Q: What does r2SCAN+D3(BJ) give for Al2B4N3As3 (space group Amm2)?
A: The formation energy is -0.20 eV per atom.

Task: estimate the PET-MAD-S 1.6 (machine-learned potential) result for Cu4TlRbCl4I2 (space group Pm, No. 6).
Answer: formation energy -0.90 eV per atom

Task: estimate the MACE-MPA-0 (machine-learned potential) result for PdPtSi (space group P4/nmm).
Answer: formation energy -0.69 eV per atom

Q: What does SevenNet-l3i5 (machine-learned potential) give for SnCr2NiO6 (space group R3, No. 146) (+1.5% equibiaxial strain in (11-20), other strain components zero)?
A: The energy relative to the unstrained cell is 5.738 meV/atom and the mean in-plane stress, positive in tension is 5.485 GPa.

Task: estimate the DFT (r2SCAN) result for SrRhO6Br (space group P312).
Answer: volume 13.5 Å³ per atom

Task: estimate the DFT (LDA) result for Cd5HgS2Te4 (space group P3m1, No. 156).
Answer: volume 29.6 Å³ per atom

Task: estimate the DFT (PBEsol) result for B5PBi2Sb2 (space group I-4m2, No. 119).
Answer: volume 17.4 Å³ per atom

Q: What does hybrid DFT (HSE06) give for Cd2Pb3S3Se2 (space group R-3m)?
A: The calculated band gap is 1.30 eV.

Q: What does hybrid DFT (HSE06) give for AgCoW2Nb4 (space group R-3m, No. 166)?
A: The density of states within about 0.2 eV of the Fermi level is 0.498 states/eV per atom, the spin polarisation near the Fermi level is 14.42 % and the largest spin moment on one atom is 1.950 μB.

Task: estimate the PET-OMat-S (machine-learned potential) result for SnPd5Mg (space group P4/mmm, No. 123).
Answer: bulk modulus 119 GPa

Q: What does PET-OMat-S (machine-learned potential) give for Ni2TiLaGe2 (space group P-3m1, No. 164) (+3% equibiaxial strain in (0001), other strain components zero)?
A: The energy relative to the unstrained cell is 26.39 meV/atom and the mean in-plane stress, positive in tension is 7.566 GPa.

Q: What does LAK give for TaMg5O6 (space group C2/m, No. 12) (remark: doubtful: a missing or small moment may come from starting with too little spin, or none)?
A: The calculated band gap is 0.00 eV.

Task: estimate the RPA@PBEsol result for Mg2PdAl (space group P4/mmm) (remark: doubtful: it includes the strain energy of another functional's geometry).
Answer: formation energy -0.39 eV per atom

Q: What does mBEEF give for Pd4Zr2HfAs4 (space group Pm, No. 6) (remark: doubtful: the average over energy may be far from the value at the Fermi level itself, and can even change the other way)?
A: The density of states within about 0.4 eV of the Fermi level is 0.206 states/eV per atom.

Q: What does DFT (r2SCAN) give for BiPt2SbAs2 (space group P21, No. 4)?
A: The lattice constant a is 6.327 Å, the lattice constant b is 6.327 Å, the lattice constant c is 6.327 Å, the density is 11.42 g/cm³, the mean distance to the nearest neighbour is 2.582 Å and the β of the conventional cell is 91.20 °.

Task: estimate the DFT (r2SCAN) result for Zr2LaKO6 (space group P4/mmm, No. 123).
Answer: mean electron effective mass 0.60 electron masses

Q: What does hybrid DFT (HSE06) give for Au4Y4SiGe3 (space group Cm, No. 8) (-1.2% (010) biaxial strain)?
A: The calculated band gap is 0.00 eV.

Q: What does SevenNet-0 (machine-learned potential) give for ScTaC2 (space group Pmmn) (-2% uniaxial strain along [100])?
A: The volume is 11.9 Å³ per atom.

Task: estimate the DFT (r2SCAN) result for Zn3Cd2Mg3Se8 (space group Cm, No. 8) (external pressure of 12 GPa).
Answer: hole mass (harmonic mean over directions) 0.459 m_e

Q: What does DFT (PBEsol) give for Li4HF3 (space group Pm-3m, No. 221) ([111] axis strained by +1.5%, remaining dimensions unchanged)?
A: The calculated band gap is 6.75 eV.

Q: What does DFT (r2SCAN) give for PdMoNb6 (space group Cmmm, No. 65)?
A: The volume is 17.3 Å³ per atom.

Q: What does DFT (PBEsol) give for Cu3AgCo2 (space group P4/mmm, No. 123) (remark: without LO-TO splitting)?
A: The highest zone-center phonon frequency is 269 cm⁻¹.

Task: estimate the PBEsol+DMFT result for L12 Pd3V (+1% (001) biaxial strain).
Answer: largest lasting moment of a d shell in the paramagnet 1.737 μB, largest instantaneous moment of a d shell 2.440 μB and mass enhancement of the quasiparticles 2.633

Task: estimate the DFT (LDA) result for Ba2PtFeZn6 (space group Fm-3m) (at 8 GPa).
Answer: calculated band gap 0.00 eV